First-principles data

We ran MACE-MPA-0 (machine-learned potential) on Ti2Zr3Pb5O15 (space group R3m) ((0001)-plane biaxial strain: +1.2%) and found that its strain energy E_s is 3.297 meV per atom and its direction-averaged in-plane stress σ_ip (positive for tension) is 3.009 GPa.
We ran GGA-PBE on YLaO3 (space group P3m1) (-1.5% equibiaxial strain in (10-10), other strain components zero) and found that its strain energy E_s is 5.888 meV per atom and its direction-averaged in-plane stress σ_ip (positive for tension) is -4.064 GPa.
We ran GGA-PBEsol on Sr10Ge3Si3 (space group F222) (+3% equibiaxial strain in (100), other strain components zero) and found that its strain energy E_s is 13.31 meV per atom and its direction-averaged in-plane stress σ_ip (positive for tension) is 2.161 GPa.
When beta-HgS (space group F-43m) is calculated with DFT-LDA, the bulk modulus B is 65 GPa. Experimentally, HgS (α (cinnabar), P3121) has a bulk modulus of 19.4 GPa (298 K).
When Sn2AuPd (space group P-3m1) is calculated with LAK, the average DOS within approximately ±0.2 eV of the Fermi level is 0.343 states/eV per atom and the mean Fermi velocity ⟨v_F⟩ is 9.870 10⁵ m/s.
When BiVLi2O6 (space group R3) is calculated with GGA-PBE, the calculated direct band gap is 1.255 eV.
When Pb2MgSe2Te (space group Imm2) ((010)-plane biaxial strain: -1.5%) is calculated with GGA-PBEsol, the maximum first-shell Pb–neighbour separation r_max is 3.197 Å and the strain component in the direction normal to (010) is 0.347 %.
When Ta2Mn2Mg2O9 (space group P-3c1) is calculated with PBE+U, the average volume per atom is 11.6 Å3/atom.